Computed values

Q: What does RPBE ΔSCF on r²SCAN+rVV10 geometries give for a surface Mo atom (bonded to 2 O and 10 Mo, and to N of the adsorbate; 1.0 Å below the adsorbate-free surface's top heavy atom) beside intact adsorbed SiMe2(NMe2)2 on 0.5 ML O(3-fold hollow)/Mo(110)-(2×1) (areal coverage of 0.89 per square nanometer) (remark: its lab check passed, but had no case like this)?
A: The Mo 3d5/2 BE (vs. EF, one-point calibration to experiment) is 228.32 eV and the Mo 3d5/2 CLS relative to the substrate component is 0.42 eV.